Calculations on chd* → cyclo[CH2CHCHCHCHCH]* + H* over ruthenium (0001) precovered with 11.8 fluorine atoms per nm² (1.02 nm² cell, chd: 1,3-cyclohexadiene) with r2SCAN+rVV10//rev-vdW-DF2 (remark: the same calculation in rev-vdW-DF2 missed its lab check on clean surfaces' barriers; includes a transfer of charge that depends on the cell, and is probably overstated; the barrier may be too low, as DFT didn't follow the whole path) yield a reaction barrier measured from the adsorbed reactant of 0.68 eV.